CCSD(T)//ωB97X-D3(BJ) gives the gas-phase dissociative ionization e⁻ + MgCl(NHMe) → Mg(NHMe) + Cl⁺ + 2 e⁻ (remark: not checked against measurements) a minimum energy thermochemically required for the reaction at 0 K of 17.75 eV.
r²SCAN-D4//ωB97X-D3(BJ) predicts that the gas-phase dissociation Li(OAc) → Li + OAc (remark: not checked against measurements) has a BDE(0 K) of 4.78 eV.